DFT results

formula, space group, system, method, remark, result
substitutional N at the O site in a-InGaZnO with In:Ga:Zn = 1:4:1, -, "O site, d(Ga–O) = 1.85, 1.91, 2.01 Å in the defect-free cell", HISS, "a learned potential made the glass; not checked against measurements, and a related check on crystals missed; a single hole may be bound too weakly; one site in one model", transition level below conduction band (+1/0) 0.66 eV; transition level below conduction band (0/-1) 1.24 eV; transition level above valence band (+1/0) 2.97 eV; transition level above valence band (0/-1) 2.39 eV
diamond cubic Si, Fd-3m, "interstitial Fe, charge 0, spin 1, about Td symmetry, nucleus: Si with 4 Si at 2.34 to 2.38 Å and 1 Fe at 2.40 Å, 2.4 Å from the atom with the most spin, mean of 4 alike", DD-PBE0 on HSE06 geometries, the isotropic part lacks core polarization, isotropic ²⁹Si hyperfine coupling a 3.29 MHz; axial ²⁹Si hyperfine coupling b (A∥ = a + 2b) 2.05 MHz
"(0001) surface of wurtzite CoO bearing 5.7 bridging OH groups per square nanometre, representing cobalt native oxide", -, "reaction MoOF4 → MoOF3* + F*, in-plane cell area 1.40 nm²", rev-vdW-DF2//r²SCAN+rVV10, not checked against measurements; other bonds change too; this method nearly closes the oxide's gap, reaction energy (from the separated reactants to the adsorbed products) -2.40 eV
water-induced Ge–Ge bond scission in the GeH(GeH₃)₂-GeH₃ cluster model of germanium in aqueous solution, -, "adduct-free direct route in pure H₂O, 3 explicit waters in addition to the reactants", ωB97M-V/C-PCM//B3LYP-D4, "this method missed its lab check; rough, as its top isn't a saddle; ωB97M-V's barriers for Ge and SiGe are far above those from measured etch rates", "Gibbs energy barrier at 25 °C (largest rise from the reactants or any minimum reached first) 208.5 kJ/mol; log10 of the Eyring rate per bond in s⁻¹ (25 °C, in pure water) -23.7"
2-atom Ni cluster on the bare GaN(101̄0) surface, -, "best structure from the search, no reaction with the substrate", DFT (PBEsol), the same calculation in r2SCAN+rVV10 missed its lab check, binding energy per atom against isolated adatoms (positive if bound) 0.55 eV; energy to detach one atom as an isolated adatom 1.10 eV; energy per atom relative to the bulk metal 1.64 eV; binding energy per atom against free atoms (positive if bound) 3.82 eV
Rh, Fm-3m, Cr on Rh's site, r2SCAN meta-GGA, the same calculation in PBEsol missed its lab check, relaxation volume -0.7 Å³; slope of the formation energy with tensile biaxial strain in the (111) plane 18 meV/%; slope of the formation energy with tensile strain under uniaxial stress along [100] 5 meV/%
H₂O(a) + Cl(a) → HCl(a) + OH(a) on CoSi₂(111) (Si-terminated), -, -, harmonic transition-state theory on optB88-vdW//rev-vdW-DF2, the same calculation in rev-vdW-DF2 missed its lab check on barriers; a lower minimum lies just before the saddle; no saddle was found on the path, "log10 of the forward rate constant in s⁻¹ (200 °C, per site at unit coverages) 12.5; log10 of the forward rate constant in s⁻¹ (300 °C, per site at unit coverages) 12.9; log10 of the forward rate constant in s⁻¹ (400 °C, per site at unit coverages) 13.1"
zinc-blende Ge₀.₅Si₀.₅, -, "selenium dopant on a germanium site (Se(Ge)), ordered cell, 1 × 10²⁰ defects per cm³, each with charge +1 and 1 unpaired spin, no phonon scattering by free carriers", r²SCAN + T-matrix and Boltzmann transport, "this method missed its lab check on dopants that give free carriers; leaves out scattering by the defect's spin or reorientation; the real, disordered material conducts heat much less well", mean phonon-defect scattering rate from the mass change alone (0.5 THz) 7.4e-05 ns⁻¹; mean phonon-defect scattering rate from the mass change alone (1 THz) 0.0013 ns⁻¹; mean phonon-defect scattering rate from the mass change alone (1.5 THz) 0.0079 ns⁻¹; mean phonon-defect scattering rate from the mass change alone (2 THz) 0.036 ns⁻¹; mean phonon-defect scattering rate from the mass change alone (3 THz) 0.58 ns⁻¹; mean phonon-defect scattering rate from the mass change alone (4 THz) 0.72 ns⁻¹
a-InGaZnO₄ at a low density of 5.24 g/cm³, -, "In atom (bonded to 5 O at 2.05 to 2.30 Å), quenched, defect-free, sample ID 8", r2SCAN meta-GGA, "such values missed their lab check, which had only other elements; a learned potential made the glass", quadrupole coupling C_Q of ¹¹⁵In -77 MHz; field-gradient asymmetry η 0.70
"slab model of the orthorhombic Pca21 ZrO₂ (011) surface (free-standing, 8 cation layers)", -, "polar axis along c, 1 HCl adsorbed on each surface per 38 Å² cell", LDA on r²SCAN+rVV10 geometries, not checked against measurements; includes the effect of the field from its faces' net charge; it may have no barrier to the lower form; only metastable, "excess energy per surface area (mean of both faces, relative to the crystal and free HCl at 0 K) 0.783 J/m²; energy relative to the bulk monoclinic (P21/c) phase and free HCl at 0 K 271.3 meV per cation"
indium monoarsenide (InAs), #216, "under uniaxial tension along [110], all other stress components relaxed", r2SCAN meta-GGA, -, true tensile stress (at 1% tensile strain) 0.76 GPa; true tensile stress (at 2.5% tensile strain) 1.83 GPa; true tensile stress (at 5% tensile strain) 3.47 GPa; true tensile stress (at 7.5% tensile strain) 4.90 GPa; true tensile stress (at 10% tensile strain) 6.13 GPa; true tensile stress (at 12.5% tensile strain) 7.15 GPa
amorphous SiO2 with 4.1 Si-CH3 per nm², -, "etch step (*O)3Si(CH3) + HF(g) + H2O(g) → (*O)2SiF(CH3) + *OH + H2O(g) (HF breaking the Si-O back bond, with H2O as the proton's relay), at the Si that starts bonded to O at 1.62, O at 1.64, O at 1.67 and C at 1.85 Å, whose 1.62 Å bond breaks, 1.45 nm² cell", transition-state theory on HSE06-D3(BJ)//r²SCAN+rVV10 with a ωB97M-V cluster correction, r2SCAN+rVV10 missed its lab check on barriers; may include the release of crowding strain; one patch of a glass that a learned potential made; one site of one small amorphous model, "log10 of the rate constant of crossing the barrier in s⁻¹ (from the adsorbed state, 25 °C) -5.2; log10 of the rate constant of crossing the barrier in s⁻¹ (from the adsorbed state, 250 °C) 1.6; log10 of the rate constant of crossing the barrier in s⁻¹ (from the adsorbed state, 600 °C) 5.1"
Ru(Me-amd)2(CO) adsorbed on Ru(10-15), -, "Me-amd: N,N'-dimethylacetamidinate", optB88-vdW//rev-vdW-DF2, "the same calculation in rev-vdW-DF2 missed its lab check; some starts fell apart, so it may be short-lived", "formation energy (against Ru(s), CH4(g), NH3(g), H2O(g) and H2(g)) 5.46 eV"
"Ru(0001), with a quarter layer of O in hcp hollows (2×2) versus amorphous HfO2 with 6.7 OH per nm²", -, "initial uptake of MoO2Cl2 with no inhibitor, precursor at 10 Pa", transition-state theory on optB88-vdW//r²SCAN+rVV10 (no better than guessing on published processes), "r2SCAN+rVV10 missed its lab check on sticking probabilities; first steps on ideal surfaces, not a film's selectivity; one patch of a glass that a learned potential made; the limits are for a further step that takes 1 s or no time; this approach missed its lab check on selectivity; uptake on O-covered Ru may be too high", lower limit of log10 of the uptake rate on O-covered Ru over that on HfO2 (550 °C) -1.9; upper limit of log10 of the uptake rate on O-covered Ru over that on HfO2 (550 °C) 0.1
gaseous TaEt, -, name: ethyltantalum, ωB97M-V//ωB97X-D3(BJ), not checked against measurements, vertical ionization energy 6.90 eV; adiabatic ionization energy (the cation is rearranged) 6.71 eV; vertical electron affinity 0.36 eV; adiabatic electron affinity 0.47 eV; anion vertical detachment energy 0.53 eV
CoAl, Pm-3m, "free-standing 1.87 nm thick (111) film, 23 atomic layers, both faces Al-terminated, 300 K, current along [1-21]", DFT (PBEsol), not checked against measurements, ballistic conductance per width 11.0 G₀/nm; ballistic conductance per cross-sectional area 0.454 ×10¹⁵ S/m²; ratio to the bulk's ballistic conductance per area 1.02; ratio to the bulk's conductivity (at the same constant relaxation time) 0.800
gas-phase reaction Pt(MeCp)(CH3)3 → Pt(CH3)2 + cyclo[C(CH3)CHCH(CH3)CHCH], -, -, CCSD(T)//PBE0-D3(BJ), not checked against measurements, reaction enthalpy at 298 K 148.5 kJ/mol
bare MgO (100) substrate, -, "surface O atom (bonded to 5 Mg, and to Si of the adsorbate; 0.1 Å above the adsorbate-free surface's top heavy atom) beside reacted trisilylamine (rearranged), θ = 0.71 nm⁻²", PBEsol ΔSCF on r²SCAN+rVV10 geometries, "its lab check passed, but had no case like this; other products may be lower", "core-level O 1s binding energy (from the vacuum level of the adsorbate-free surface, calibrated to one measured line) 534.37 eV; core-level O 1s binding-energy shift (relative to the substrate's own line) 0.33 eV"
N(CH₃)₂ adlayer on the Al/Sc-terminated Al₃Sc(111) surface, -, slab cell with a surface area of 1.16 nm², optB88-vdW//rev-vdW-DF2, "not checked against measurements; the surface itself rearranges; at best metastable in rev-vdW-DF2; may be far too high, as forms that rebuild the surface were set aside", "mean formation energy per adsorbate (6.9 per nm², against CH4(g), NH3(g) and H2(g)) 1.69 eV"
beta-Si3N4, P63/m, "Al on Si's site next to C on Si's site, charge 0, C1 symmetry, local vibrational mode: the highest of 3", PBEsol at r²SCAN's lattice, -, harmonic wavenumber 1322 cm-1
the aqueous cleavage of the Si-Si bond of Si(OSiH3)(SiH3)(OH)-SiH3 (a cluster model of silicon with oxygen) by water, -, "3 further explicit waters, in pure water, associative path", ωB97M-V/SMD//B3LYP-D4, this method missed its lab check; the change with temperature is unreliable, "Gibbs energy barrier at 80 °C (largest rise from the reactants or any minimum reached first) 97.4 kJ/mol; log10 of the Eyring rate per bond in s⁻¹ (80 °C, in pure water) -1.5; Gibbs energy barrier at 160 °C (largest rise from the reactants or any minimum reached first) 111.6 kJ/mol; log10 of the Eyring rate per bond in s⁻¹ (160 °C, in pure water) -0.5"
Au(001)/P4mm-BaTiO₃(001)/Au(001) junction in short circuit, -, "17 cation planes thick, ending in BaO, fcc Au strained to fit the film, abrupt single-domain model, planes counted from the interface that the polarization points away from", r²SCAN+rVV10, not checked against measurements, out-of-plane polar cation-anion offset in cation plane 7 0.10 Å; out-of-plane polar cation-anion offset in cation plane 8 0.11 Å; out-of-plane polar cation-anion offset in cation plane 9 0.09 Å; out-of-plane polar cation-anion offset in cation plane 10 0.11 Å; out-of-plane polar cation-anion offset in cation plane 11 0.09 Å; out-of-plane polar cation-anion offset in cation plane 12 0.11 Å
cubic diindium trioxide, -, "platinum dopant on an indium site (Pt(In)), In site with S₆ symmetry, charge state +1, free-carrier scattering neglected, defect concentration 1 × 10²⁰ cm⁻³", PBEsol (partly with r²SCAN force constants) + T-matrix and Boltzmann transport, the same calculation in r2SCAN missed its lab check on dopants that give free carriers, mean phonon-defect scattering rate from the mass change alone (0.5 THz) 0.0086 ns⁻¹; mean phonon-defect scattering rate from the mass change alone (1 THz) 0.16 ns⁻¹; mean phonon-defect scattering rate from the mass change alone (1.5 THz) 1.1 ns⁻¹; mean phonon-defect scattering rate from the mass change alone (2 THz) 6.7 ns⁻¹; mean phonon-defect scattering rate from the mass change alone (3 THz) 30 ns⁻¹; mean phonon-defect scattering rate from the mass change alone (4 THz) 26 ns⁻¹
ordered Hf₀.₅Zr₀.₅O₂, #2, "copper dopant on a hafnium site (Cu(Hf)), alloy with an ordered atomic arrangement", HSE06 hybrid DFT, -, "distance from the Cu atom to its nearest neighbour, O (charge -2) 1.90 Å; displacement of the Cu atom from the lattice site (charge -2) 0.68 Å; distance from the Cu atom to its nearest neighbour, O (charge -3) 1.93 Å; displacement of the Cu atom from the lattice site (charge -3) 0.89 Å"
φ-AgIn2, I4/mcm, -, r²SCAN + SOC + Boltzmann transport, the same calculation in r2SCAN missed its lab check, phonon-limited resistivity at 295 K (along a) 13.2 μΩ cm; phonon-limited resistivity at 295 K (along c) 14.5 μΩ cm; phonon-limited resistivity at 295 K (averaged over directions) 13.6 μΩ cm
amorphous phase of In-Ga-Zn-O with 1:1:2 cation stoichiometry, -, "O atom (bonded to 2 In, 1 Ga and 1 Zn; 3.59 Å from the defect) at interstitial H (charge -1; as H on metal; nearest metals Zn at 1.7 Å, In at 1.9 Å, Ga at 2.9 Å, Zn at 3.4 Å and Zn at 3.5 Å)", r2SCAN meta-GGA, such values missed their lab check; a learned potential made the glass; usually not the lowest form at this charge, quadrupole coupling C_Q of ¹⁷O -4.25 MHz; field-gradient asymmetry η 0.22
gas-phase ion-pair formation e⁻ + NEt2 → NEt⁺ (rearranged) + C2H5⁻ + e⁻, -, parent molecule: diethylaminyl radical, PBE0-D3(BJ)//ωB97X-D3(BJ), not checked against measurements, thermochemical threshold energy at 0 K 10.36 eV
aqueous [Ti(C4H4O6)(OH)2(H2O)2], -, "distorted octahedral, singlet, ligand bound by 1 alcohol O and 1 carboxyl O, protonated at alcohol O and carboxyl O; ligand, in any protonation state: L-tartrate", B3LYP-D4/C-PCM with no outer waters, -, O-H bond length of the most positive H 0.972 Å; zero-point energy 441.5 kJ/mol; coordination number of Ti 6
Y-doped polar orthorhombic ZrO₂ (Pca2₁) with Y on 12.5% of cation sites and charge-compensating vacancies on 3.12% of O sites, -, "biaxially strained (+2%) (001) film, one Zr₂₈Y₄O₆₂ special quasi-random supercell, monodomain state, direction 1 the long axis and direction 3 the polar axis, with P measured from fluorite", DFT (PBEsol), not checked against measurements; a more distorted form of the stress-free polar phase is lower, elastic constant C44 66 GPa; elastic constant C55 54 GPa; elastic constant C66 81 GPa
diamond (carbon), -, "substitutional zinc atom (Zn(C)), +1 charge state with 3 unpaired e⁻, excluding scattering by free carriers", HSE06 (partly with r²SCAN force constants) + T-matrix and Boltzmann transport, "the same calculation in r2SCAN missed its lab check on dopants that give free carriers; leaves out scattering by the defect's spin or reorientation; rough, as it's largely extrapolated to long waves; from a small supercell, whose images affect the defect strongly", lattice thermal conductivity at 300 K (1e21 defects/cm³) 184 W/(m K)
3C-carborundum, -, "carbon vacancy (V(C)), 3C polytype, charge +1, spin 1/2, about Cs symmetry, nucleus: Si with 4 C at 1.87 to 1.88 Å, 4.5 Å from the atom with the most spin, mean of 4 alike", PBEsol on HSE06 geometries, not a gapped ground state in this method; the isotropic part lacks core polarization, isotropic ²⁹Si hyperfine coupling a -4.00 MHz; axial ²⁹Si hyperfine coupling b (A∥ = a + 2b) -0.39 MHz
a single Mo adatom on Cu(100) with Ir in a quarter of its top layer, -, -, transition-state theory on PBEsol with r²SCAN+rVV10's prefactor, "not checked against measurements; the adatom is metastable, as it's lower once it enters or rearranges the surface; functionals disagree on its spin; the added element's arrangement is assumed; the prefactor is assumed, and may be tenfold off", rate per path of exchange with a surface atom (25 °C) 410000 s⁻¹; rate per path of exchange with a surface atom (100 °C) 1.3e+07 s⁻¹; rate per path of exchange with a surface atom (250 °C) 6.6e+08 s⁻¹; rate per path of exchange with a surface atom (400 °C) 5.8e+09 s⁻¹